{"compound": "tetragonal Al1 In2 P3", "space_group": "I-4m2", "method": "r2SCAN", "occupation n_5s per In atom": 1.0, "DOS-weighted average of E − E_VBM over occupied In 5s states [eV]": -5.96, "occupation n_5p per In atom": 1.7, "occupation n_3p per Al atom": 1.7, "occupation n_3p per P atom": 3.9, "DOS-weighted average of E − E_VBM over occupied P 3p states [eV]": -2.58}
{"compound": "monoclinic Mn2 N8 Ni1 Sr8", "space_group": "C2/m", "method": "r2SCAN", "bulk modulus B [GPa]": 66}
{"compound": "monoclinic In3 Sc2 Se6 Y1", "space_group": "C2/m", "method": "r2SCAN+rVV10", "formation energy per atom [eV/atom]": -1.40}
{"compound": "tetragonal Bi2 Nb1 Ti5", "space_group": "P-4m2", "method": "r2SCAN", "plasma frequency [eV]": 2.28, "Fermi-surface rms average of vF [×10⁵ m/s]": 2.70, "ρ·λ [×10⁻¹⁶ Ω m²]": 27.4, "lowest free-carrier plasma energy [eV]": 2.20, "largest principal plasma frequency [eV]": 2.31, "ρλ along the most favorable axis [×10⁻¹⁶ Ω m²]": 27.3}
{"compound": "triclinic Co1 F12 P2", "space_group": "P-1", "method": "r2SCAN+U+rVV10", "bulk modulus B [GPa]": 30}
{"compound": "monoclinic Au1 Sc1", "space_group": "P2_1/m", "method": "r2SCAN", "D(EF) with spin-orbit interaction [per eV per atom]": 0.67}
{"compound": "monoclinic C5H4O2N2", "space_group": "P2_1", "method": "r2SCAN+rVV10 shifted to the HSE06 gap", "absorption threshold for vertical transitions at α = 1 μm⁻¹ [eV]": 4.41, "computed energy difference ΔE (absorption onset minus band gap) [eV]": 0.10, "absorption threshold for vertical transitions at α = 10 μm⁻¹ [eV]": 5.18, "absorption coefficient at 589 nm from direct transitions [per μm]": 0.00, "ideal PCE at 0.5 μm absorber thickness (direct transitions only) [%]": 0.0}
{"compound": "tetragonal Co1 Pd2 Pt5", "space_group": "I4/mmm", "method": "r2SCAN", "ρλ figure of merit along the worst transport axis [×10⁻¹⁶ Ω m²]": 14.2}